Calculated properties

At the PBEsol on HSE06 geometries level, B on Ga's site next to interstitial N in wurtzite GaN (space group P63mc) (charge 0, spin 1/2, about Cs symmetry, nucleus: Ga with 5 N at 1.98 to 2.17 Å, 2.17 Å from the atom with the most spin) (remark: the isotropic part lacks core polarization) shows a gallium-69 contact hyperfine constant of -25.2 MHz and a dipolar hyperfine coupling T(⁶⁹Ga) (A∥ = A_iso + 2T) of -0.97 MHz.